otherwise clean GaAs(001)-c(4×4)α, reaction H2(g) + CH3* → H* + CH4(g) (exchange with a surface group; the molecule's H atom bonds to the surface group's C atom, and the rest of the molecule stays on the surface) at a surface Ga atom, a neighbouring As bears H, the dimer is the middle one of its block, 1.28 nm² cell
functional: transition-state theory on r2SCAN+rVV10
remark: not checked against measurements
log10 of the rate in s⁻¹ per unoccupied site for gas-phase reactant at 1 Torr crossing the barrier at 400 °C: -8.6

cluster of 2 Zn atoms on W(110) precovered with 0.5 ML of O at threefold sites in a (2×1) pattern, lowest form found, unreacted with the surface
functional: r2SCAN+rVV10
remark: this method missed its lab check
binding energy per atom relative to isolated adatoms (positive = bound): 0.19 eV
energy to remove one atom from the cluster as an isolated adatom: 0.38 eV
formation energy per atom with respect to bulk metal: 0.37 eV
energy released per atom on forming the adsorbed cluster from free gas-phase atoms (positive if exothermic): 1.32 eV